When V7AlN2 (Fm-3m) is calculated with r²SCAN, the volume is 12.0 Å³/atom.

When Hf₂NbB₆ (P6/mmm) is calculated with WC, the volume is 9.5 Å³/atom.